Computed values

HSE06+SOC run on Al2GeO5 in Pnnm, holes finished: Seebeck coefficient at 300 K (doping 1e+18 per cm³) = 660 μV/K, Seebeck coefficient at 300 K (doping 1e+19 per cm³) = 462 μV/K, Seebeck coefficient at 300 K (doping 1e+20 per cm³) = 268 μV/K, Seebeck coefficient at 300 K (doping 1e+21 per cm³) = 107 μV/K
r2SCAN run on SrAg2 in Imma, no. 74 finished: rms displacement along one axis at 0 K (Sr) = 0.047 Å, rms displacement along one axis at 0 K (Ag) = 0.046 Å
HSE06 run on Ba2HoTaO6 in I4/m, holes finished: Seebeck coefficient at 600 K (doping 1e+18 per cm³) = 830 μV/K, Seebeck coefficient at 600 K (doping 1e+19 per cm³) = 632 μV/K, Seebeck coefficient at 600 K (doping 1e+20 per cm³) = 433 μV/K, Seebeck coefficient at 600 K (doping 1e+21 per cm³) = 236 μV/K
r2SCAN run on Ag3Sc3TiS8 in R-3m, no. 166 (remark: has imaginary modes) finished: most imaginary phonon frequency = -17 cm-1, highest phonon frequency = 367 cm-1, highest longitudinal phonon frequency at gamma = 366 cm-1
r2SCAN run on CuAlCr4Se8 in F-43m, no. 216, evaluated at temperature T = 600 K finished: median free path (heat carriers) = 61 nm, median speed (heat carriers) = 2.5 km/s, median lifetime (heat carriers) = 17 ps
r2SCAN+SOC run on Ba6Te5Se in C2/m, no. 12, hole transport finished: highest power factor over relaxation time (300 K) = 6.9 ×10¹⁰ W/(m K² s), highest power factor over relaxation time (600 K) = 21 ×10¹⁰ W/(m K² s), highest power factor over relaxation time (900 K) = 33 ×10¹⁰ W/(m K² s)
r2SCAN+rVV10 run on GeS in Imm2 (remark: without LO-TO splitting) finished: top optical phonon = 309 cm-1
HSE06 run on Cr5(PO4)4 in P-1, no. 2 finished: electronic permittivity = 3.11, refractive index = 1.76, birefringence = 0.048, reflectance below the gap = 0.076, electronic polarisability = 29.5 Å³ per formula unit
r2SCAN run on HfTiN2 in I41/amd, no. 141 finished: highest phonon energy = 78 meV
r2SCAN+rVV10 run on tetragonal FeSe (remark: may be too low, without LO-TO splitting) finished: highest phonon frequency = 282 cm-1
r2SCAN run on Ba3Dy4O9 in R32, no. 155 finished: largest shear thickness coupling k2 = 0.0 %, largest clamped film e31f = 0.22 C/m², largest harvesting figure = 0.27 GPa
r2SCAN run on CaNi2Zn3 in P6/mmm, no. 191 finished: plasma energy = 4.6 eV, root mean square Fermi speed = 0.47 ×10⁶ m/s, coupling weighted logarithmic mean phonon energy = 16 meV, coupling weighted root mean square phonon energy = 18 meV, lambda times mean square phonon energy = 100 meV², phonon energy below which half of lambda lies = 17 meV